In4Te2SeS (P3m1), under biaxial strain of -1% in the (0001) plane by DFT-LDA -> cell volume per atom 30 Å3/atom
RbMgBO3 (P63/mmc) by MACE-MPA-0 (machine-learned potential) -> cell volume per atom 12 Å3/atom
NbW3S8 (Pmm2), under biaxial strain of +3.6% in the (010) plane by GFN1-xTB (tight binding) -> cell volume per atom 18 Å3/atom
GeSiO4 (P-421m) by rigid-ion Morse (force field) -> cell volume per atom 9 Å3/atom